* H-terminated Si(100)-(2×1) (one H per dimer atom), recoil ejection of Si from the surface, kick along the outward normal to the Si atom, which has 4 Si-Si bonds to the surface and lies 2.61 Å below the highest atom, 1.18 nm² cell at 0 K, one trajectory after a recoil of 12.36 eV: r2SCAN molecular dynamics spin moment inside the atomic spheres of the silicon at 5.97 fs 0.00 Bohr magnetons, spin moment inside the atomic spheres of the silicon at 12.64 fs 0.00 Bohr magnetons, spin moment inside the atomic spheres of the silicon at 18.95 fs 0.00 Bohr magnetons, spin moment inside the atomic spheres of the silicon at 27.7 fs 0.03 Bohr magnetons, spin moment inside the atomic spheres of the silicon at 36.4 fs 0.01 Bohr magnetons, spin moment inside the atomic spheres of the silicon at 46.03 fs 0.01 Bohr magnetons